First-principles data

Crystal; Symmetry; System; Theory; Remark; Result
amorphous form of InGaZnO4; -; "O atom (of a hydroxyl; neighbours Ga at 1.84 Å (which has 4 O), In at 2.12 Å (5 O); H at 1.042 Å; 1.04 Å from the defect) at interstitial H (charge +1; as a hydroxyl; nearest metals Ga at 2.3 Å, In at 2.7 Å, In at 2.8 Å, Ga at 2.8 Å and In at 3.0 Å), broadening width 1 eV, energies corrected to reproduce the experimental peak in ZnO"; r2SCAN with half a core hole; "such values missed their lab check; a learned potential made the glass"; "O K-edge onset energy (σ = 0.25 Mb) 533.18 eV; intensity-weighted mean energy of the O K-edge absorption (528–548 eV) 540.26 eV; energy position of peak 1 of 2 in the O K-edge X-ray absorption near-edge structure 536.6 eV; position of the 2nd of 2 oxygen K-edge absorption peaks 542.3 eV"
orthorhombic Pca2₁ HfO2; -; coherent with the (111) plane of the polar phase at -1% biaxial strain, in its own most stable orientation; HSE06 on r2SCAN+rVV10 geometries; not checked against measurements; calculated energy gap 6.15 eV
isolated neutral Ni–Bi diatomic system; -; energies in the center-of-mass system, collision at zero impact parameter, lowest state found; scalar-relativistic LDA; not checked against measurements; "minimum interatomic separation R_min in a collision at 1000 eV 0.670 Å; minimum interatomic separation R_min in a collision at 3000 eV 0.4924 Å"
vacancy–substitutional complex V_Se–Ta_W in a freestanding 2H-WSe2 sheet; -; -; r2SCAN+rVV10; "a lower bound, as the guest's own compounds aren't counted; not checked against measurements"; "neutral dopant formation energy in W-rich conditions with bcc Ta as the dopant reference 1.26 eV; neutral dopant formation energy in Se-rich conditions with bcc Ta as the dopant reference 0.45 eV"
TiSi2; Fddd, no. 70; mode I cleavage on (001), C54, lattice parameters b < a < c, interplanar spacing at the cut 2.13 Å, Ti and Si in the top layer of each surface; r²SCAN; -; "rigid decohesion energy at an opening of 1.05 Å 2.860 J/m2; rigid decohesion energy at an opening of 1.4 Å 3.376 J/m2; rigid decohesion energy at an opening of 1.9 Å 3.719 J/m2; rigid decohesion energy at an opening of 2.6 Å 3.934 J/m2; rigid decohesion energy at an opening of 3.6 Å 4.026 J/m2; ideal work of separation (rigid, fully separated) 4.056 J/m2"
O-covered Ru(0001) at a coverage of 4.0 O atoms/nm², starting from the clean surface; -; A = 0.76 nm² per surface cell; r2SCAN+rVV10; from a provisional projection; "mean ICOHP of the intact Ru–Ru back bonds before modification, for surface Ru bonded to 1 O of the added atoms -1.57 eV; ⟨ICOHP⟩ of intact Ru–Ru backbonds, after modification, surface Ru with 1 added O -1.46 eV"
the reaction MoOCl4* → MoCl4* + O* on Mo(110) precovered with 8.0 Cl per nm²; -; 1.12 nm² cell; harmonic transition-state theory on optB88-vdW//rev-vdW-DF2; "the same calculation in rev-vdW-DF2 missed its lab check on clean surfaces' barriers; the layer rearranges into a higher form than its reference, and a lower one may exist; an adsorbed state may be short-lived; may be too fast, as any rise to the separated fragments isn't counted"; "base-10 logarithm of the forward reaction rate constant in s⁻¹ at 200 °C 8.7; base-10 logarithm of the forward reaction rate constant in s⁻¹ at 300 °C 9.5; base-10 logarithm of the forward reaction rate constant in s⁻¹ at 400 °C 10.1"
amorphous Na2Si2O5 network; -; reaction Na-O + H2O → Na-OH + H-O of one molecule with one Na-O bond, at one 2.2 Å bond picked as typical, with the attacked Na bonded to 6 O, and the leaving O to 1 Si and 3 Na at angles of 93°, 103° and 124° to the bond, at the transition state; r2SCAN+rVV10; "a learned potential made the glass; other bonds change too; the attacked bond doesn't fully break"; "imaginary-mode wavenumber with the rest of the host held rigid 230 1/cm; Na–O distance (attacked atom to leaving atom) 2.30 Å; Na–O distance (attacked atom to the molecule's O) 2.35 Å; distance of the transferred hydrogen atom from the molecule's oxygen atom 2.23 Å; distance d(O–H) between the leaving and transferred atoms 0.97 Å"
an O vacancy near the interface of Al2O3 on cation-terminated In0.5Ga0.5As(001); -; 3.3 Å into the amorphous Al2O3 from interface 2, the lower cation-terminated (001) face of In0.5Ga0.5As against Al2O3, at a site bonded to 3 Al; HSE06; "one site in one model; this method missed its lab check"; A_iso(27Al) of the atom with the highest spin population, q = +1 329.4 MHz
Si4O5N2 on (001) silicon; -; "interstitial H (charge +1; at the interface; nearest its centre are H at 0.0 Å, N at 1.0 Å and O at 1.7 Å) in a stack"; PBEsol on HSE06 geometries; "atoms' shifts narrowly missed their lab check; one small model of the interface"; "initial-state N 1s XPS shift produced by the defect at a single atomic site 1.0 Å from its center 2.05 eV; initial-state O 1s XPS shift produced by the defect at a single atomic site 1.7 Å from its center 0.81 eV; initial-state Si 2p core-level shift (CLS) in binding energy due to the defect for a single atom at 2.2 Å from its centre (lower in value of 2 inequivalent sites there) 0.85 eV; defect-induced Si 2p BE shift without final-state effects (one atom 2.2 Å from the defect center, higher signed value of the 2 site types there) 0.92 eV; initial-state Si 2p XPS shift produced by the defect at a single atomic site 2.3 Å from its center 0.79 eV; initial-state Si 2p XPS shift produced by the defect at a single atomic site 2.6 Å from its center 0.60 eV"
electron-impact dissociative attachment of HfOBr gas forming HfBr and O⁻; -; -; PBE0-D3(BJ)//ωB97X-D3(BJ); not checked against measurements; thermochemical threshold at 0 K 6.22 eV
*NH3 + *I → *NH2 + *HI on the mixed Al/Co-terminated CoAl(110) surface; -; -; optB88-vdW//rev-vdW-DF2; not checked against measurements; energy of reaction with all species adsorbed separately 1.77 eV